[DD-PBE0 on HSE06 geometries] wurtzite aluminum nitride [P6₃mc], Tc incorporated on the Al sublattice (TcAl), charge +2, spin 1, about C3v symmetry, nucleus: Al with 4 N at 1.87 to 1.96 Å, 3.19 Å from the atom with the most spin, mean of 3 alike (remark: the isotropic part lacks core polarization): ²⁷Al Fermi contact coupling A_iso = 6.01 MHz, ²⁷Al anisotropic hyperfine constant b (A∥ = a + 2b) = 1.34 MHz